Computed values

CaGeO3 wollastonite (P-1) / GW (G₀W₀@r2SCAN) / calculated minimum vertical gap between the valence and conduction bands: 6.73 eV / quasiparticle weight at the valence band maximum: 0.78 / Z(CBM): 0.85 / calculated E_g^SOC: 6.58 eV / calculated lowest direct energy gap with spin–orbit effects: 6.73 eV
orthorhombic UTeI (Pmmn) / r2SCAN+rVV10 / U 6d electron count per atom (filled states): 2.0 / U 5f electron count per atom (filled states): 3.2 / normalized first moment of the occupied U 5f projected density of states about the VBM: -0.27 eV / Te 5s electron count per atom (filled states): 1.6 / normalized first moment of the occupied Te 5s projected density of states about the VBM: -11.22 eV / Te 5p electron count per atom (filled states): 4.4
Rb2Pt2RhS4 (Fmmm) / r2SCAN+rVV10 / magnetic moment: 0.00 Bohr magnetons per atom
orthorhombic SrSi6N8 (Imm2) / r2SCAN / hole effective mass along [100]: 0.82 m_0 / b-axis hole effective mass: 2.6 m_0 / hole effective mass along the c axis: 7.1 m_0
monoclinic Rb3Ac2PuTe6 (C2/m) / r2SCAN+rVV10 / EFG tensor eigenvalue V_zz for Ac: 6.29 ×10²¹ V/m² / quadrupole asymmetry parameter for actinium: 0.02
monoclinic Ba2In3Sn2 (C2/m) / r2SCAN / incompressibility: 36 GPa
BaTi2TeO8 (C2/m) / r2SCAN / Ba 5p electron count per atom (filled states): 6.0 / normalized first moment of the occupied Ba 5p projected density of states about the VBM: -10.06 eV / Ti 3d electron count per atom (filled states): 2.1 / normalized first moment of the occupied Ti 3d projected density of states about the VBM: -2.11 eV / Te 5s electron count per atom (filled states): 0.6 / normalized first moment of the occupied Te 5s projected density of states about the VBM: -9.11 eV
orthorhombic SrCaCu3 (Cmcm) / r2SCAN / absorption cross section per unit volume of a small sphere in water from 400 to 700 nm: 30 μm²/μm³ / absorption cross section per unit volume of a small sphere in water from 700 to 1350 nm: 7.1 μm²/μm³
GaRh5S8 (F-43m) / r2SCAN / bare conduction-electron plasma energy E_p: 0.96 eV / lowest plasmon energy: 21.27 eV / total solar absorptance of an opaque surface: 56 % / daylight transmittance of a 10 nm film: 30 % / ⟨ε_2^inter⟩ (800–2500 nm): 12
triclinic Ca2Bi2O5 (P-1) / r2SCAN / average Bader volume of Ca: 12.3 Å3 / average Bader volume of Bi: 22.6 Å3 / average Bader volume of O: 16.0 Å3
Fe3InSn5 (P6/mmm) / r2SCAN / Drude plasma energy ħΩ_p: 4.25 eV / Fermi-surface rms average of v_F: 6.51 ×10⁵ m/s / ρλ: 20.2 ×10⁻¹⁶ Ω m² / lowest plasma frequency ω_p: 4.07 eV / largest principal plasma frequency: 4.33 eV / ρλ product along the best axis: 18.4 ×10⁻¹⁶ Ω m²
AcGa2BO6 (C2/c) / r2SCAN / cell volume per atom: 13.0 Å³/atom
monoclinic Ag3PtI2Cl6 (C2/m) / r2SCAN+rVV10 / cell volume per atom: 24.9 Å³/atom
orthorhombic TiTa2NbB4 (Pmm2) / r2SCAN / interband imaginary permittivity ε″ at 3 eV: 14 / interband imaginary permittivity ε″ at 5 eV: 12
rhombohedral CaY2Ni9 (R3m) / r2SCAN / Drude plasma energy ħΩ_p: 2.91 eV / Fermi-surface rms average of v_F: 2.52 ×10⁵ m/s / ρλ: 15.9 ×10⁻¹⁶ Ω m² / lowest plasma frequency ω_p: 2.51 eV / largest principal plasma frequency: 3.08 eV / ρλ product along the best axis: 14.6 ×10⁻¹⁶ Ω m²
brownmillerite-type Ca2Al2O5 / r2SCAN / G-modulus: 85.5 GPa / Young's modulus (Y): 217 GPa / Poisson's ratio ν: 0.27 / calculated density: 3.50 g cm⁻³ / bulk modulus: 155 GPa / Ranganathan–Ostoja-Starzewski anisotropy index: 0.43 [experiment: density 3.481 g/cm³ (X-ray density)]